DFT results

gas-phase unimolecular decomposition of the CFBr cation to CF + Br⁺; ωB97M-V//ωB97X-D3(BJ) (remark: not checked against measurements); dissociation energy at 0 K: 4.52 eV
interstitial H near the a-SiO2/a-InGaZnO4 interface in structure model 2, 4.0 Å into the amorphous SiO2 from interface 2, bonded to 1 O at charge +1, bonded to 1 Si at charge -1; DFT-HSE06 (remark: one site in one model; shallow levels aren't counted; its depth differs with its charge); stable charge across the gap of amorphous InGaZnO4: 1 e
amorphous HfO2 with 6.7 OH per nm², reaction O-H* + Hf(MeCp)2Me2 → O-Hf(MeCp)2Me* + CH4 (Hf(MeCp)2Me2 = dimethylbis(methylcyclopentadienyl)hafnium) at a full inhibitor layer of (dimethylamino)trimethylsilane (bound by SiMe3(NMe2) + H* → SiC3H9* + C2H7N; 2.5 per nm²), less one molecule per cell,, 1.19 nm² cell, gas at 10 Pa; transition-state theory on optB88-vdW//r2SCAN+rVV10 (remark: not checked against measurements; one patch of a glass that a learned potential made; other bonds change too; with estimated vibrations); log10 of the net rate per site in s⁻¹, ignoring competing reactions (150 °C): -5.2; log10 of the net rate per site in s⁻¹, ignoring competing reactions (250 °C): -4.5; log10 of the net rate per site in s⁻¹, ignoring competing reactions (350 °C): -4.2
Si(100)-p(2×2) (clean, buckled dimers), C atom (in CH3; bonded to 3 H, and to Si of the surface) of reacted BMe3 (split into C2H6B (on Si) and CH3 (on Si)), coverage 0.85 per nm²; PBEsol ΔSCF on r2SCAN+rVV10 geometries (remark: its lab check passed, but had no case like this; other products may be lower); core-level C 1s binding energy (from the vacuum level of the adsorbate-free surface, calibrated to one measured line): 288.89 eV
amorphous In-Ga-Zn-O (In:Ga:Zn = 1:2:1), O vacancy (charge +1; the missing O was bonded to 1 In and 2 Ga; nearest metals Ga at 1.7 Å, In at 2.0 Å, Ga at 2.4 Å, Zn at 2.7 Å and Ga at 3.6 Å); LAK on r2SCAN geometries (remark: not checked against measurements; a learned potential made the glass; this form is never the stable one in HSE06); standard deviation of the whole ESR pattern from In, Ga and H hyperfine splittings: 129.2 mT; standard deviation of the whole ESR pattern from In, Ga and H hyperfine splittings (without the nucleus that adds most): 63.0 mT; participation ratio of the spin (as a share of a cell of about 170 atoms): 0.051
clean GaAs(001)-c(4×4)β, strained by −3.0% in its plane, reaction 2 As (top layer) → As2(g) + a dimer vacancy (desorption of a group V dimer) at the two atoms of one dimer (bare As and bare As), the dimer is the middle one of its block, 1.20 nm² cell; r2SCAN+rVV10 (remark: for the first to leave a perfect terrace); zero-point correction to the reaction energy (to the separated products): -0.06 eV
gas-phase abstraction TS for SnCl2 + H → SnCl + HCl, doublet path; ωB97X-D3(BJ); magnitude of the imaginary frequency: 580 cm-1; Sn-H distance (additional bond between the two reactants): 1.97 Å; Sn-H Mayer bond order (additional bond between the two reactants): 0.51; total Hirshfeld charge on the first reactant's atoms: -0.03 e; net spin population on the first reactant's atoms: 0.79
SiH3Cl(ads) → SiH2Cl(ads) + H(ads) on TiSi2(111) (C54 phase, Si termination, Cl precoverage 10.3 nm⁻²), 1.36 nm² cell; r2SCAN+rVV10//rev-vdW-DF2 (remark: the same calculation in rev-vdW-DF2 missed its lab check on clean surfaces' barriers; the layer has a lower arrangement that the search missed; the surface itself rearranges; counts from the reactant's rearranged layer; the top may be too high, as its layer is in a higher form than the reactant's; may include a further rebuilding of the surface); energy of the transition state relative to the gas-phase reactant: 1.10 eV
gas-phase dissociation BH3(NCMe) → BH3 + MeCN, NCMe: acetonitrile; r2SCAN-D4//ωB97X-D3(BJ) (remark: not checked against measurements); bond dissociation energy at 0 K: 1.05 eV
clean (111) surface of copper, reaction Ti(NMe2)4 → C8H23N4Ti* + H* (by C-H scission; Ti(NMe2)4 = tetrakis(dimethylamido)titanium), 0.88 nm² cell; optB88-vdW//r2SCAN+rVV10 (remark: r2SCAN+rVV10 missed its lab check on barriers; crowded by its periodic images); activation barrier (from the adsorbed state): 0.96 eV; transition-state energy (relative to the separated reactants): -0.23 eV
monoclinic tungsten(VI) oxide in P2_1/c, monoclinic, point defect C_i; DFT-r2SCAN; Bader charge of the C atom (defect charge +4): 2.36 e
otherwise bare Si(001)-(2×1), reaction H* + H* → H2(g) (recombinative desorption) at facing atoms of two dimer rows (Si-H and Ge-H), 2.36 nm² cell; transition-state theory on rev-vdW-DF2//r2SCAN+rVV10 (remark: r2SCAN+rVV10 missed its lab check on barriers; a bare dimer is flat rather than buckled in some state; a spin crossing wasn't calculated; a state with two lone dangling bonds may have a lower, spin-polarized form); log10 of the rate constant of crossing the barrier in s⁻¹ (400 °C): -0.3; log10 of the rate constant of crossing the barrier in s⁻¹ (600 °C): 2.9; log10 of the rate constant of crossing the barrier in s⁻¹ (800 °C): 4.9; log10 of the rate constant of crossing the barrier in s⁻¹ (1000 °C): 6.2
melt-quenched amorphous InGaZnO4 (quench rate 270 K/ps), In atom (bonded to 5 O; 2.80 Å from the defect) at an O vacancy holding one H (charge -1; as H on metal; the missing O was bonded to 2 In and 1 Ga; nearest metals Zn at 1.5 Å, In at 1.9 Å, Zn at 2.1 Å, Zn at 2.6 Å and Ga at 3.0 Å); LAK on r2SCAN geometries (remark: such values missed their lab check, which had only other elements; a learned potential made the glass; metals trap two of the electrons, and in HSE06 such forms are almost never as stable as charge +1; includes a lasting rearrangement of the glass); quadrupole coupling C_Q of ¹¹⁵In: 185 MHz
reaction Mo(N(CH3)2)4* → Mo(CH3NCH2)(N(CH3)2)3* + H* on Si-terminated tetragonal MoSi2(112) precovered with 15.7 Si per nm², 1.65 nm² cell; optB88-vdW//rev-vdW-DF2 (remark: the same calculation in rev-vdW-DF2 missed its lab check on clean surfaces' barriers; the barrier may be too high, as the path starts above the reactants' lowest state; the layer rearranges into a lower form than its reference; the search may have missed a lower arrangement of the layer; the layer is metastable); energy of the transition state relative to the gas-phase reactant: -1.82 eV
α-cristobalite SiO2(101) surface with 4.9 single silanol groups per nm², band of the antisymmetric C-H stretch of CH3 bonded to In (4 modes per cell) at the reacting site after the step O-H* + InMe3 → O-InMe2* + CH4, 1.6 nm² cell; r2SCAN+rVV10 (remark: such values missed their lab check in r2SCAN+rVV10; the product may have lower forms); harmonic wavenumber of the band's lowest mode: 3124 cm-1; harmonic wavenumber of the band's highest mode: 3143 cm-1
gaseous Mg(NH2)(NEtMe), name: amido(ethylmethylamido)magnesium; ωB97X-D3(BJ); zero-point energy: 3.644 eV